Simulation summary

r²SCAN+rVV10 predicts that C₁₄H₈Cl₂N₄O₂ (C2/m, no. 12) has a 2p orbital population per N atom (occupied states) of 3.7, a mean energy of the filled nitrogen 2p states measured from the valence band edge of -3.33 eV, a 3p orbital population per Cl atom (occupied states) of 5.1 and a mean energy of the filled chlorine 3p states measured from the valence band edge of -2.65 eV.